First-principles data

- HfO2(001) (monoclinic, clean surface), surface O atom (bonded to 2 Hf, and to C of the adsorbate; 0.1 Å above the adsorbate-free surface's top heavy atom; O-Hf 2.17 to 2.30 Å, O-adsorbate C 1.31 Å) beside reacted hexafluorobutadiene (split into C4F4 (on Hf and O) and 2 × F (on Hf)), surface coverage 0.95 nm⁻²: HSE06 ΔSCF on r2SCAN+rVV10 geometries (remark: its lab check passed, but had no case like this; the surface is metastable, as it has a lower form; other products may be lower) O 1s core ionization energy (relative to the vacuum level of the surface with no adsorbate, calibrated using one experimental peak) 538.07 eV, O 1s core-level shift with respect to the substrate line 2.03 eV